We ran r2SCAN on P63mc 4H-SiC with 6.25% V occupancy of the Si sublattice (3.0×10²¹ cm⁻³) (periodic array of neutral dopants, site beside 4 C (quasi-cubic), at the undoped r2SCAN lattice, no spin-orbit coupling) (remark: not checked against measurements) and found that its average energy above EV of the second-lowest majority-spin V d-derived level in the CB is 4.63 eV, its E − EV at the bottom of the second-lowest majority-spin V d conduction-band level is 3.84 eV, its top of the second-lowest majority-spin V d-derived conduction-band level, measured from the valence band maximum is 5.43 eV, its filling fraction of the second-lowest V d level in the conduction band for the majority spin is 0.0 % and its V-projected weight of the second-lowest majority-spin V d level within the conduction band is 32 %.